- Ge (germanium), Te substitutional, charge +1, 1 unpaired electron, no free-carrier scattering, 1e20 defects/cm³: r²SCAN + T-matrix and Boltzmann transport (remark: this method missed its lab check on dopants that give free carriers; leaves out scattering by the defect's spin or reorientation; sensitive to a small gap between the defect's levels) average phonon-defect relaxation rate 1/τ at 0.5 THz, force-constant change only 0.049 ns⁻¹, average phonon-defect relaxation rate 1/τ at 1 THz, force-constant change only 0.95 ns⁻¹, average phonon-defect relaxation rate 1/τ at 1.5 THz, force-constant change only 8.3 ns⁻¹, average phonon-defect relaxation rate 1/τ at 2 THz, force-constant change only 50 ns⁻¹, average phonon-defect relaxation rate 1/τ at 3 THz, force-constant change only 26 ns⁻¹, average phonon-defect relaxation rate 1/τ at 4 THz, force-constant change only 9.8 ns⁻¹
- the reaction RhCl(PF3)2* + Al* → Rh(PF3)2* + AlCl* on Rh(100): harmonic transition-state theory on r²SCAN+rVV10//rev-vdW-DF2 (remark: the same calculation in rev-vdW-DF2 missed its lab check on barriers; a bond is so stretched that an adsorbate may be little more than its pieces; the barrier may be far too high, as the path may not begin at the reactant's lowest pose) log10 of the forward rate coefficient in s⁻¹ per surface site at 200 °C, for unit coverages of the reactants 5.6, log10 of the forward rate coefficient in s⁻¹ per surface site at 300 °C, for unit coverages of the reactants 6.8, log10 of the forward rate coefficient in s⁻¹ per surface site at 400 °C, for unit coverages of the reactants 7.6
- Si₂H₆* → SiH₃SiH₂* + H* on Ru(0001) already carrying 11.8 × 10¹⁴ F adatoms/cm², 1.02 nm² cell: optB88-vdW//rev-vdW-DF2 (remark: not checked against measurements; it may split as it lands; an adsorbed state may be short-lived) ΔE_rxn (species adsorbed separately) -0.03 eV
- amorphous SiBCN with 8 at.% H (Si₂₈B₂₄N₅₄C₈H₁₀ model), reaction B-C + HBr → B-Br + H-C of one molecule with one B-C bond, at one 1.57 Å bond picked as typical, with the attacked B bonded to 2 N and 1 C, and the leaving C to 2 B and 2 Si at angles of 108°, 113° and 114° to the bond: transition-state theory on r²SCAN+rVV10 (remark: not checked against measurements; the glass is a bond-switching model; other bonds change too; this glass's gap and easiest reactions may be those of defects; no tunnelling or back reaction) log10 of the rate constant in s⁻¹ from the pre-reaction complex at 400 °C 3.3, log₁₀ k_eff (effective rate per bond in s⁻¹, equilibrium with 1 bar gas, 400 °C) -22.0, log10 of the rate constant in s⁻¹ from the pre-reaction complex at 900 °C 7.7, log₁₀ k_eff (effective rate per bond in s⁻¹, equilibrium with 1 bar gas, 900 °C) -10.3
- Si2Cl6 adsorbed on Ni/Si-terminated NiSi(111) precovered with 1.7 CH2CHCH2 per nm², 1.16 nm² cell: rev-vdW-DF2 (remark: this method missed its lab check on clean surfaces) adsorption energy, with more negative values meaning stronger binding -0.63 eV, ΔE_ads relative to the clean surface (positive = weaker adsorption) -0.08 eV
- the reaction AlH2(N(CH3)3)* → AlH2* + N(CH3)3* on Pt(111): r²SCAN+rVV10//rev-vdW-DF2 (remark: this method puts whole depositions too far uphill; a pose with a barely broken bond is lower; a bond is so stretched that an adsorbate may be little more than its pieces) ΔE_rxn (species adsorbed separately) -3.65 eV
- cubic AuAl₂ (purple plague) in Fm3̄m, freestanding NW (wire axis ∥ [100], D = 1.17 nm), 36 atoms per repeat, as Al24Au12, 300 K, current along the wire: RPBE on rescaled r²SCAN geometries (remark: not checked against measurements; partly reconstructed from the ideal cut) conductance in the ballistic limit 7.60 G₀, area-specific ballistic conductance G_bal/A 0.528 ×10¹⁵ S/m², per-area ballistic conductance ratio (G/A)/(G/A)_bulk 0.727, electrical conductivity normalized to the bulk value for the same constant relaxation time 0.258
- pristine C54 TiSi₂(001), surface Ti atom (bonded to 6 Si, and to O, Cl and Mo of the adsorbate; 0.1 Å above the adsorbate-free surface's top heavy atom) beside reacted MoOCl4 (split into Cl2Mo (on Si and Ti), O (on Si and Ti) and 2 × Cl (on Ti)), coverage 0.64 per nm²: r²SCAN ΔSCF on r²SCAN+rVV10 geometries (remark: its lab check passed, but had no case like this; the thin slab distorts; the surface is metastable, as it has a lower form; other products may be lower) Ti 2p3/2 relative binding energy (substrate line set to zero) 0.77 eV, Ti 2p3/2 XPS shift due to initial-state effects, measured from the substrate's own peak 1.05 eV, relaxation contribution to the Ti 2p3/2 chemical shift with respect to the substrate peak -0.28 eV
- the gas-phase silylation IrCl3 + SiHCl3 → Ir(SiCl3)Cl2 + HCl: r²SCAN-D4//ωB97X-D3(BJ) (remark: not checked against measurements; strong spin-orbit coupling is left out) enthalpy change from reactants to products at 298 K -79.8 kJ mol⁻¹
- the reaction Al(CH3)ClF* → Al(CH3)Cl* + F* on Al/Ru-terminated RuAl(110): r²SCAN+rVV10//rev-vdW-DF2 (remark: this method puts whole depositions too far uphill; the slab's lower magnetic state isn't used) ΔE_rxn (species adsorbed separately) 0.64 eV
- diamond cubic Si in Fd-3m, Au on Si's site next to interstitial Mn, charge +1, spin 3/2, about C3v symmetry, nucleus: Si with 4 Si at 2.35 to 2.42 Å and 1 Mn at 2.77 Å, 2.77 Å from the atom with the most spin, mean of 3 alike: r²SCAN on HSE06 geometries (remark: may be spin-contaminated; sensitive to the k-mesh; the isotropic part lacks core polarization) isotropic HFCC of ²⁹Si -5.09 MHz, b(²⁹Si) (A∥ = a + 2b) -1.67 MHz
- aqueous conversion of [Fe(C6H12NO4)(H2O)2]²⁺ (octahedral, sextet, ligand bound by 2 alcohol OH, 1 amine N and 1 carboxyl O, protonated at coordinated alcohol O ×2) to [Fe(C6H13NO4)(OH)(H2O)4]²⁺ (octahedral, sextet, ligand bound by 1 carboxyl O, protonated at alcohol O ×2 and amine N), balanced by liquid water; ligand, in any protonation state: bicinate: ωB97M-V/SMD//B3LYP-D4 with 12 explicit outer waters and a learned potential's vibrations (remark: not checked against measurements; unsure by about 10 kJ/mol) standard free energy change ΔG° at 25 °C 21.0 kJ mol⁻¹
- initially clean Ir(100) after adsorption of 6.8 Br atoms per nm², reaction Br(g) → Br(surface), 1.18 nm² cell: rev-vdW-DF2//r²SCAN+rVV10 (remark: r2SCAN+rVV10 missed its lab check) average ΔE of reaction over the coverage range from zero to the present coverage -3.19 eV
- Si–Ge bond cleavage in Si(GeH₃)(OH)₂-GeH₃ (a cluster model of SiGe) by HF in aqueous solution, 6 further explicit waters, etchant at 1 mol/L, associative path: B3LYP-D4/C-PCM (remark: this method missed its lab check; ωB97M-V's barriers for Ge and SiGe are far above those from measured etch rates) ΔG at 25 °C from the lower to the upper of the two points defining the ωB97M-V barrier 60.2 kJ mol⁻¹
- near-interface Ga dangling bond (N3 backbonds) + OH, SiO₂ on polar Al₀.₂₅Ga₀.₇₅N, 0.5 Å into the Al0.25Ga0.75N from interface 1, the metal face, (0001), of Al0.25Ga0.75N against SiO2: HISS (remark: one site in one model; the site was built around H, so may be tight; a lower structure may be missing; the passivant also bonds to other atoms; not checked against measurements) reaction energy for passivation exchanging atoms with gas-phase O₂ and H₂, Fermi level at mid-gap of Al₀.₂₅Ga₀.₇₅N, exothermic negative -3.84 eV, passivation reaction energy (negative if exothermic) from H₂O, releasing 1/2 H₂, Fermi level at mid-gap of Al₀.₂₅Ga₀.₇₅N -1.08 eV
- SiH₂I₂ + SiF₂ → SiHF₂SiHI₂ (insertion, gas phase): r²SCAN-D4//ωB97X-D3(BJ) enthalpy change from reactants to products at 298 K -144.2 kJ mol⁻¹